Calculated properties

r²SCAN run on Pd9 Te2 Ti1 (P4/mmm, no. 123) finished: Pd–Pd nearest-neighbor distance = 2.72 Å, Ti–Pd nearest-neighbor distance = 2.72 Å, Pd–Te nearest-neighbor distance = 2.82 Å
r2SCAN with spin–orbit coupling run on Co1 Pt6 W1 (C2/m, no. 12) finished: magnetic anisotropy constant K = 2.03 MJ/m³, MCA energy = 1.5 meV per magnetic atom, anisotropy field = 22 T, magnetic hardness parameter √(K/(μ₀M_s²)) = 6.81, upper limit of the energy product = 11 kJ/m³, spin-only magnetisation = 0.23 T
r²SCAN run on As3 Ca3 Nb1 O1 (Pnma, no. 62) finished: enthalpy of formation = -1.6 eV per atom
r²SCAN run on Cu2MgO3 (Pmmn) finished: ⟨μ_spin(Cu)⟩ including induced moments = 0.77 μ_B
r²SCAN run on MgZn2Ga3 (Cmmm) finished: spectral width of the hyperbolic regime = 0.00 eV, absorptive part ε2 of the interband dielectric function averaged from 800 to 2500 nm = 64
r²SCAN run on Mn3 S6 Tl2 (C2/m, no. 12) finished: (ρλ)_max (worst transport axis) = 46.2 ×10⁻¹⁶ Ω m², current spin polarisation P = 100 %
r²SCAN run on In2 La1 Y1 Zn2 (P-3m1, no. 164) finished: zinc electric field gradient (Vzz) = 5.40 ×10²¹ V/m², electric field gradient asymmetry η at the zinc nucleus = 0.00, unsigned quadrupole coupling constant (QCC) of Zn = 15.9 MHz, highest Zn NQR frequency = 4.78 MHz, indium electric field gradient (Vzz) = 6.65 ×10²¹ V/m², electric field gradient asymmetry η at the indium nucleus = 0.00
r²SCAN run on Cr1 H1 Pd3 (Pm-3m, no. 221) finished: 3d orbital population per Cr atom (occupied states) = 4.8, centre of gravity of the occupied Cr 3d states with respect to the Fermi energy = -1.64 eV, 4d orbital population per Pd atom (occupied states) = 9.4, centre of gravity of the occupied Pd 4d states with respect to the Fermi energy = -2.91 eV, 1s orbital population per H atom (occupied states) = 1.0, centre of gravity of the occupied H 1s states with respect to the Fermi energy = -7.86 eV
HSE06 run on F1 S2 Sb1 Sr1 (P-1, no. 2) finished: calculated bandgap energy = 2.1 eV
r²SCAN run on Mo5 W1 (C2/m, no. 12) finished: Mo–Mo nearest-neighbor distance = 2.73 Å, W–Mo nearest-neighbor distance = 2.73 Å
r2SCAN shifted to the HSE06 gap run on La3 O7 Sb1 (P-1, no. 2) finished: photon energy at which the direct absorption coefficient reaches 1 μm⁻¹ = 5.12 eV, calculated absorption onset relative to the band gap = 0.31 eV, photon energy at which the direct absorption coefficient reaches 10 μm⁻¹ = 5.46 eV, α_direct at λ = 589 nm = 0.00 per μm, photovoltaic efficiency limit of a 0.5 μm film from direct optical transitions = 0.0 %
r²SCAN run on Br1 Cl2 Na3 (P-3m1, no. 164) finished: Na–Cl nearest-neighbor distance = 2.83 Å, Na–Br nearest-neighbor distance = 2.93 Å
r2SCAN+rVV10 run on At5 Li1 Na4 (R-3m, no. 166) finished: cell volume per atom = 34 Å³ per atom
r2SCAN+U run on Bi1 Ni2 O6 Y1 (R3, no. 146) finished: n-type DOS effective mass = 0.48 m_e, effective density of states in the conduction band at 300 K = 8.3e+18 cm⁻³, splitting between the lowest CB and the next like-spin CB = 2.75 eV, exchange splitting between the conduction band minima of the two spin channels = 0.01 eV, effective mass of a hole (m*h) = 5.9 m_e, mh* (DOS) = 10 m_e
r2SCAN+rVV10 run on C16H14N2O4Zn (P-1, no. 2) finished: bulk modulus B = 25 GPa
r²SCAN run on LiNiGa (P63/mmc) finished: (ρλ)_max (worst transport axis) = 8.56 ×10⁻¹⁶ Ω m²